DFT results

ZnSe (space group F-43m) doped with As to 1.4×10²¹ cm⁻³ (6.25% substitution of Se), neutral dopants arranged periodically, fixed undoped r2SCAN cell, without spin-orbit interaction | r2SCAN meta-GGA (remark: not checked against measurements) | As p level center in the VB relative to the VBM: -0.56 eV | bottom of the As p level in the valence band (above the valence band edge): -0.68 eV | upper edge of the As p band in the valence band, relative to the VBM: -0.46 eV | filling fraction of the As p level lying in the VB: 100 % | share on As of the As p level in the valence band: 28 %